compound	space group	functional	result
MnPtHfO6	P42nm	r2SCAN+U shifted to the HSE06 gap	long-wavelength index of refraction 2.54; optical dielectric constant 6.43; refractive index at 589 nm 2.72; zero-frequency electronic birefringence Δn(0) 0.137; refractive-index anisotropy at 589 nm 0.139; energy at which direct absorption first reaches 1 per micrometre 2.49 eV
monoclinic V$_2$CoIrGe$_2$	Pm, monoclinic	r2SCAN	volume per atom 15.0 Å3/atom
rhombohedral Au$_2$AlSn	R$\bar{3}$m, rhombohedral	r2SCAN	DOS at the Fermi level (SOC included) 0.33 per eV per atom
Cu6Si	R-3m	r2SCAN	Cu 3d partial density of states at the Fermi level per eV per Cu atom 0.10; Si 3p partial density of states at the Fermi level per eV per Si atom 0.45